Simulation summary

compound & system & theory & remark & result \\
\hline
vacuum-separated HfO2 (111) slab containing 5 cation planes and constructed from the cubic structure (space group Fm-3m) & at +1.5% biaxial strain, bare, held to its symmetry & one-shot HSE06 on r²SCAN+rVV10 orbitals and geometries & not checked against measurements; keeps its phase only while its symmetry is held; the k-mesh can miss a band edge & ionisation energy (mean of both faces) 7.78 eV; electron affinity (mean of both faces) 2.15 eV; calculated band gap (counting any surface states) 5.62 eV \\
a free-standing (001) film of 6 cation layers cut from monoclinic (P21/c) Hf0.5Zr0.5O2 & Hf and Zr in alternate planes, at -3% biaxial strain, bare & HSE06 on r²SCAN+rVV10 geometries & this method missed its lab check; the k-mesh can miss a band edge & ionisation energy (from the bulk band edge, face with the higher vacuum level) 8.78 eV; ionisation energy (from the bulk band edge, face with the lower vacuum level) 8.68 eV \\
a free-standing (001) film of 6 cation layers cut from non-polar orthorhombic (Pbcn) ZrO2 & indexed on a 5.0 × 5.6 × 5.2 Å cell, with 2 H2O taken up on each face per 28 Å² cell & one-shot HSE06 on r²SCAN+rVV10 orbitals and geometries & not checked against measurements; the Pbcn crystal isn't quite a minimum; it may have no barrier to the lower form; sensitive to the arrangement of H; only metastable; the k-mesh can miss a band edge & ionisation energy (mean of both faces) 7.61 eV; electron affinity (mean of both faces) 1.47 eV; calculated band gap (counting any surface states) 6.14 eV \\
a free-standing (0001) film of 3 cation layers cut from wurtzite (P63mc) ZnO & bare, faces named by its polarization as cut & r²SCAN+rVV10 & not checked against measurements; the film left that phase as it relaxed, and what it became depends on the search; the k-mesh can miss a band edge & ionisation energy (polarization's positive face) 5.28 eV; ionisation energy (polarization's negative face) 5.29 eV; electron affinity (polarization's positive face) 3.57 eV; electron affinity (polarization's negative face) 3.58 eV; calculated band gap (counting any surface states) 1.71 eV \\
free-standing (100)-cut membrane of rutile-structured SnO2 (P42/mnm) comprising 5 cationic layers & bare surfaces & r²SCAN+rVV10 & the same calculation in HSE06 missed its lab check; the k-mesh can miss a band edge & ionisation energy (from the bulk band edge, mean of both faces) 8.38 eV \\
a free-standing (001) film of 10 cation layers cut from rutile (P42/mnm) TiO2 & 2×2 cell, with 4 NH3 taken up on each face per 84 Å² cell & one-shot HSE06 on r²SCAN+rVV10 orbitals and geometries & this method missed its lab check; sensitive to the arrangement of H; the k-mesh can miss a band edge & ionisation energy (from the bulk band edge, mean of both faces) 4.66 eV \\